{"compound": "C9H6CrO3", "space_group": "P21/m", "system": "at 3 GPa", "method": "TASK", "calculated electronic band gap [eV]": 3.77}
{"compound": "orthorhombic LiNaTa2Se6", "space_group": "Amm2", "method": "HSE06@PBE", "calculated E_g (direct) [eV]": 2.181}
{"compound": "orthorhombic Ag2HgSiS4", "space_group": "Pmn2_1", "system": "biaxially strained by -4.5% in the (001) plane, cell otherwise fixed", "method": "DFT-PBEsol", "50th-percentile optical transition energy [eV]": 4.957, "strain energy per atom [meV atom⁻¹]": 42.27, "average of the two in-plane principal stresses (tension taken as positive) [GPa]": -7.223}
{"compound": "Sc3Rh2Pt", "space_group": "P4/mmm", "system": "-3% biaxial strain in the (001) plane, other dimensions held", "method": "r2SCAN+SOC", "remark": "doubtful: the k-mesh, or the interpolation on it, may be too coarse", "density of states N(E) averaged over approximately E_F ± 0.2 eV [states/eV per atom]": 0.383, "strain energy per atom [meV atom⁻¹]": 34.96, "average of the two in-plane principal stresses (tension taken as positive) [GPa]": -11.77}
{"compound": "Mo15Sn2Se19", "space_group": "R-3c", "system": "-3% biaxial strain in the (0001) plane, other dimensions held", "method": "CAM-B3LYP", "calculated E_g (direct) [eV]": 2.393, "strain energy per atom [meV atom⁻¹]": 14.17, "average of the two in-plane principal stresses (tension taken as positive) [GPa]": -3.571}
{"compound": "orthorhombic BaCaMg4As4", "space_group": "Cmmm", "method": "DFT-PBEsol", "atomic volume [Å³ per atom]": 23.9}
{"compound": "monoclinic Ca2NbN3", "space_group": "C2/c", "system": "ε_biax = -2% in the (010) plane", "method": "hybrid DFT (HSE06)", "calculated electronic band gap [eV]": 3.21}
{"compound": "tetragonal boron arsenide", "space_group": "P4_2/mnm", "method": "hybrid DFT (HSE06)", "crystallographic density D_x [g/cm³]": 4.963, "average nearest-neighbor distance [Å]": 2.047, "cell length a [Å]": 5.840, "c lattice constant [Å]": 3.364, "avg. NN distance at the As site (4 neighbors) [Å]": 2.071, "observed": "BAs (zincblende, F-43m): density = 5.22 g/cm³ (300 K)"}
{"compound": "tetragonal Sc3Cu4", "space_group": "I4/mmm", "system": "ε_biax = +1.6% in the (001) plane", "method": "DFT (r2SCAN)", "out-of-plane strain ε_⊥ for the (001) orientation [%]": -1.776}
{"compound": "D022-TiNi3", "method": "revTPSS", "density of states N(E) averaged over approximately E_F ± 0.2 eV [states/eV per atom]": 0.784, "Fermi velocity averaged over the Fermi surface [10⁵ m/s]": 2.233}
{"compound": "orthorhombic Ag2CdSnSe2Te2", "space_group": "Ama2", "method": "PET-OMat-S (machine-learned potential)", "atomic volume [Å³ per atom]": 32.2}
{"compound": "monoclinic Mg6Zn4Se2TeS7", "space_group": "Pm", "method": "DFT-PBEsol", "calculated E_g (direct) [eV]": 0.836}
{"compound": "ordered PbSe0.75Te0.25", "system": "ultrathin sheet", "method": "PBEsol+SOC", "remark": "doubtful: it includes the strain energy of another functional's geometry", "E_f [eV atom⁻¹]": -0.33}
{"compound": "orthorhombic molybdenum trisulfide", "space_group": "Pnma", "system": "ε_biax = +1.2% in the (001) plane", "method": "r2SCAN+rVV10", "hole effective mass (harmonic mean over directions) [m0]": 1.127, "strain energy per atom [meV atom⁻¹]": 1.143, "average of the two in-plane principal stresses (tension taken as positive) [GPa]": 0.730}
{"compound": "NbMoB2", "space_group": "Amm2", "method": "DFT (r2SCAN)", "E_f [eV atom⁻¹]": -0.69}
{"compound": "monoclinic indium disilicate", "space_group": "C2/m", "system": "+1.6% [001] uniaxial strain, lateral dimensions fixed", "method": "PET-OMAD-S (machine-learned potential)", "strain energy per atom [meV atom⁻¹]": 2.120, "σ (uniaxial, tension positive) [GPa]": 3.484}
{"compound": "cubic CeAg2In", "space_group": "Fm-3m", "method": "OFR2", "net magnetization [μ_B/atom]": 0.26}
{"compound": "trigonal ordered ReSe1.5Te0.5", "space_group": "P3m1", "method": "r2SCAN+rVV10", "density of states N(E) averaged over approximately E_F ± 0.2 eV [states/eV per atom]": 0.977}
{"compound": "tetragonal HfTiRuCo", "space_group": "P4mm", "method": "DFT-PBEsol", "calculated electronic band gap [eV]": 0.00}
{"compound": "hexagonal NaZnAs", "space_group": "P6_3/mmc", "method": "TASK", "hole effective mass (harmonic mean over directions) [m0]": 0.192}
{"compound": "monoclinic TeSe2", "space_group": "P2_1", "method": "rev-vdW-DF2", "E_f [eV atom⁻¹]": 0.02}
{"compound": "tetragonal cadmium metaborate", "space_group": "I4/m", "system": "[001] axis strained uniaxially by -1.2%", "method": "DD-RSH-CAM", "calculated electronic band gap [eV]": 6.22}
{"compound": "KGaOSe", "space_group": "Pmm2", "method": "DFT (r2SCAN)", "density of states N(E) averaged over approximately E_F ± 0.2 eV [states/eV per atom]": 0.144}
{"compound": "cubic HfSi3C4", "space_group": "P-43m", "system": "ordered Imm2 structure with 50% unlike-atom pairs", "method": "hybrid DFT (HSE06)", "crystallographic density D_x [g/cm³]": 5.559, "average nearest-neighbor distance [Å]": 1.942, "cell length a [Å]": 4.528}
{"compound": "zircon scandium vanadate", "method": "vdW-DF-C09", "remark": "doubtful: it includes the strain energy of another functional's geometry", "E_f [eV atom⁻¹]": -3.27}
{"compound": "monoclinic Ca3MgZn2N2P2", "space_group": "Pm", "method": "DFT (r2SCAN)", "crystallographic density D_x [g/cm³]": 3.429, "average nearest-neighbor distance [Å]": 2.172, "cell length a [Å]": 6.529, "lattice constant b [Å]": 3.695, "c lattice constant [Å]": 7.665, "interaxial angle β in the conventional cell [°]": 107.0}
{"compound": "InGa6As6Sb", "space_group": "R3m", "system": "at 8 GPa", "method": "DFT (r2SCAN)", "cell length a [Å]": 3.965, "c lattice constant [Å]": 68.30, "crystallographic density D_x [g/cm³]": 5.915, "average nearest-neighbor distance [Å]": 2.400, "minimum first-shell coordination distance d_min of As [Å]": 2.369, "longest As–X distance (X = first-shell neighbor) [Å]": 2.553}
{"compound": "Sc2Co3Al", "space_group": "P63/mmc", "system": "on the lattice of Sc2Co3In", "method": "DFT (LDA)", "net magnetization [μ_B/atom]": 0.39}
{"compound": "Zn3InBiSe6", "space_group": "R3", "method": "hybrid DFT (HSE06)", "remark": "doubtful", "hole effective mass (harmonic mean over directions) [m0]": 0.702}
{"compound": "rhombohedral Sc2Au2Cd3", "space_group": "R-3m", "method": "DFT (r2SCAN)", "atomic volume [Å³ per atom]": 20.6}
{"compound": "triclinic Ca2MnN3", "space_group": "P-1", "method": "DFT (r2SCAN)", "maximum local spin moment [Bohr magnetons]": 1.200}
{"compound": "rhombohedral ytterbium oxychloride", "space_group": "R-3m", "system": "[11-20] axis strained uniaxially by -2%", "method": "B3LYP", "remark": "4f levels left out", "calculated E_g (direct) [eV]": 6.965}